Computed values

r2SCAN+rVV10 run on Ti3VC2 (space group P63/mmc) (remark: doubtful: the cell's symmetry or starting geometry may have kept it from a lower structure) finished: N(E) within ~0.4 eV of EF = 0.688 states/eV per atom
BEEF-vdW run on Nb3W3Mo (space group Cm), Bi substituting for W (site 1 of 3), 1 in 12 finished: N(E) within ~0.4 eV of EF = 0.696 states/eV per atom
hybrid DFT (HSE06) run on Au6CaGe2 (space group No. 123) finished: N(E) within ~0.4 eV of EF = 0.261 states/eV per atom
DFT (LDA) run on In9Rh2Ba (space group No. 191), Hg_In (10-fold site), substituted fraction x = 1/18 finished: N(E) within ~0.4 eV of EF = 0.301 states/eV per atom
DFT (PBEsol) run on FeCo4Ga3 (space group R-3m) finished: N(E) within ~0.4 eV of EF = 0.581 states/eV per atom, near-EF spin polarization = 3.58 %, max. atomic spin moment ms = 2.768 Bohr magnetons
DFT (PBEsol) run on Sn3La5Br (space group No. 193), neutral V_Sn, simulation box of 36 atoms finished: N(E) within ~0.4 eV of EF = 0.913 states/eV per atom
AM05 run on ZrNbMo (space group Imma), W substituting for Mo, 25% W finished: N(E) within ~0.4 eV of EF = 1.049 states/eV per atom
DFT (PBEsol) run on PtAs (space group P-3m1), Cu substituting for Pt, 1 in 18 finished: N(E) within ~0.4 eV of EF = 0.387 states/eV per atom
DFT (PBEsol) run on InPdZr6 (space group No. 200) finished: N(E) within ~0.4 eV of EF = 1.043 states/eV per atom
SCAN run on Pd2NbTiSi2 (space group No. 31), As_Si (next to 2 Nb, 4 Pd and 3 Ti), 12.5% As substitution (remark: doubtful: the average over energy may be far from the value at the Fermi level itself, and can even change the other way) finished: N(E) within ~0.4 eV of EF = 0.547 states/eV per atom
DFT (PBEsol) run on Al4RhRu (space group No. 65) (remark: doubtful: it relaxed to a cell whose proportions differ from the given one's by over 8%) finished: N(E) within ~0.4 eV of EF = 0.426 states/eV per atom, mixing enthalpy with respect to I4/mmm RuAl2 and I4/mmm RhAl2 = 29.22 meV/atom
r2SCAN+SOC run on ScIrGa2 (space group P21/m) finished: N(E) within ~0.4 eV of EF = 0.514 states/eV per atom
DFT (r2SCAN) run on SnCu3 (space group No. 194), Be_Sn, substituted fraction x = 1/6 finished: N(E) within ~0.4 eV of EF = 0.279 states/eV per atom
r2SCAN+D4 run on Ga2Ag3Ca (space group No. 191) finished: N(E) within ~0.4 eV of EF = 0.369 states/eV per atom
optB88-vdW run on NiAu3As8 (space group R-3), neutral Au vacancy, 24-atom cell finished: N(E) within ~0.4 eV of EF = 0.398 states/eV per atom
DFT (PBEsol) run on Ta2Ti (space group No. 139) finished: N(E) within ~0.4 eV of EF = 1.588 states/eV per atom
r2SCAN+rVV10 run on Mg3In (space group P63/mmc) finished: N(E) within ~0.4 eV of EF = 0.409 states/eV per atom
DFT (LDA) run on AlCu3Ti4 (space group No. 99) finished: N(E) within ~0.4 eV of EF = 0.601 states/eV per atom
r2SCAN+D4 run on GaAl3N3Sb, sheet (remark: doubtful) finished: N(E) within ~0.4 eV of EF = 0.125 states/eV per atom
DFT (PBEsol) run on Ag2MgTeSe4 (space group No. 74), Cu_Mg, substituted fraction x = 1/4 finished: N(E) within ~0.4 eV of EF = 0.342 states/eV per atom
r2SCAN+SOC run on RhZn7 (space group Fm-3m), Pt substituting for Rh, 1 in 4 finished: N(E) within ~0.4 eV of EF = 0.282 states/eV per atom
r2SCAN+rVV10 run on Ti2V3Fe (space group R-3m), Nb substituting for Ti, 25% Nb finished: N(E) within ~0.4 eV of EF = 0.747 states/eV per atom
r2SCAN+rVV10 run on Lu6PS4 (space group Cmcm) finished: N(E) within ~0.4 eV of EF = 0.470 states/eV per atom
hybrid DFT (HSE06) run on Pd5Sr2P2 (space group No. 123), neutral V_Sr (16-fold site), simulation box of 36 atoms finished: N(E) within ~0.4 eV of EF = 0.338 states/eV per atom
HISS run on In3Cu8Ag (space group No. 156), Sn_In (next to 3 Ag, 12 Cu and 1 In), substituted fraction x = 1/9 finished: N(E) within ~0.4 eV of EF = 0.218 states/eV per atom
SCAN+rVV10 run on Ge9S9AsSe8, isolated sheet, dopants on mutually distant sites finished: N(E) within ~0.4 eV of EF = 0.027 states/eV per atom
hybrid DFT (HSE06) run on β-MoGe2 (space group I4/mmm), Cd substituting for Ge, 1 in 18 finished: N(E) within ~0.4 eV of EF = 0.267 states/eV per atom
HSE03 run on Zr5NbB4C (space group C2/m) finished: N(E) within ~0.4 eV of EF = 0.329 states/eV per atom, mixing enthalpy with respect to C2/m Zr5NbC5 and C2/m Zr5NbB5 = 0.659 meV/atom
DFT (r2SCAN) run on SnSi4C2Ge3 (space group No. 8), neutral C_i, simulation box of 30 atoms finished: N(E) within ~0.4 eV of EF = 0.131 states/eV per atom
DFT (r2SCAN) run on Au (space group No. 139), Ga_Au, substituted fraction x = 1/36 finished: N(E) within ~0.4 eV of EF = 0.276 states/eV per atom
DFT (LDA) run on NbSe2 (space group No. 194), Ge_Se (site 2 of 2), substituted fraction x = 1/32 finished: N(E) within ~0.4 eV of EF = 0.627 states/eV per atom
DFT (r2SCAN) run on ZnNi3Ca2Si4 (space group No. 115), neutral V_Si (site 1 of 3), simulation box of 30 atoms finished: N(E) within ~0.4 eV of EF = 0.473 states/eV per atom